Calculated properties

| Compound | Case | Functional | Restoring force on Ru at 109.38 fs [eV/Å] | Restoring force on Ru at 139.52 fs [eV/Å] | Restoring force on Ru at 175.38 fs [eV/Å] | Restoring force on Ru at 223.38 fs [eV/Å] |
|---|---|---|---|---|---|---|
| bare Ru(10-10) | recoil ejection of Ru from the surface, kick along the outward normal to the Ru atom, which has 10 Ru-Ru bonds to the surface and lies 0.68 Å below the highest atom, 0.92 nm² cell at 0 K, one trajectory after a recoil of 8.884 eV | r²SCAN molecular dynamics | 2.01 | 1.28 | 0.74 | 0.29 |